First-principles data

N_O-Y_Ge in hexagonal germania (q = 0, S = 1, approximate C1 symmetry) was studied in DD-PBE0 on HSE06 geometries (remark: such values missed their lab check; not corrected for spin contamination; values under 150 MHz may be the supercell's), where its zero-field splitting D (spin-spin part only) equals 52628 MHz and its size of the zero-field splitting E (spin-spin part only) equals 75 MHz.
Within DFT-HSE06, N on O's site next to Zn on In's site in bixbyite In2O3 (Ia-3) (charge +2, spin 1, on the In site with 6 O at a mean 2.19 Å, about C1 symmetry) (remark: such values missed their lab check; not corrected for spin contamination) is found to have a zero-field splitting D (spin-spin part only) of 34644 MHz and a size of the zero-field splitting E (spin-spin part only) of 367 MHz.